Calculated properties

When SiClI(ads) on CoSi2(111) with Si termination is calculated with RPBE//rev-vdW-DF2 (remark: the same calculation in rev-vdW-DF2 missed its lab check), the reaction energy of formation from gaseous HCl, SiH4, HI and H2 is -1.65 eV.

When Ru(0001) with adsorbed CHCO is calculated with optB88-vdW//rev-vdW-DF2 (remark: the same calculation in rev-vdW-DF2 missed its lab check), the formation energy referenced to gas-phase CH4, H2O and H2 is 2.13 eV.

We ran RPBE//rev-vdW-DF2 on HCO adsorbed on Al-terminated Al3Ta(110) (remark: the same calculation in rev-vdW-DF2 missed its lab check) and found that its formation energy referenced to gas-phase CH4, H2O and H2 is 2.24 eV.

We ran r²SCAN on F_i in low-density a-InGaZnO4 (ρ = 5.24 g/cm³) (site of a threefold-coordinated fluoride anion at charge -1, F bound to Ga at 2.18 Å and In at 2.20 and 2.33 Å, E_F at the bottom of the conduction band, with respect to ½F2) (remark: a learned potential made the glass; not checked against measurements; one site in one model) and found that its defect formation energy, q = -1 is -2.71 eV.

When interstitial O in amorphous In-Ga-Zn oxide (In:Ga:Zn = 2:1:1) (mean over sites, Fermi level at the conduction band minimum, against ½O2) is calculated with HISS (remark: a learned potential made the glass; not checked against measurements, and a related check on crystals missed), the defect formation energy, q = 0 is 0.85 eV and the defect formation energy, q = -2 is -1.77 eV.

We ran HISS on Cl-doped amorphous In-Ga-O (one Cl_O, In:Ga = 3:1) (O site with bond lengths of 1.84, 1.98 Å (O–Ga) and 2.24, 2.43 Å (O–In) before defect formation, ε_F at the CBM, μ = ½E(Cl2) and ½E(O2)) (remark: a learned potential made the glass; not checked against measurements; one site in one model; includes a lasting rearrangement of the glass) and found that its defect formation energy, q = +1 is 2.07 eV and its defect formation energy, q = -1 is 2.55 eV.

We ran r²SCAN+rVV10//rev-vdW-DF2 on SiHN(CH3)2(ads) on Mo3Si(110) with Si termination (remark: the same calculation in rev-vdW-DF2 missed its lab check; some starts fell apart, so it may be short-lived) and found that its reaction energy of formation from gaseous CH4, NH3, SiH4 and H2 is 0.35 eV.

When TiCp(NH)Cl adsorbed on N/Ti-terminated TiN(100) is calculated with r²SCAN+rVV10//rev-vdW-DF2 (remark: the same calculation in rev-vdW-DF2 missed its lab check), the ΔE_form, energy zero set by solid Ti and CH4, HCl, NH3 and H2 gases is 1.26 eV.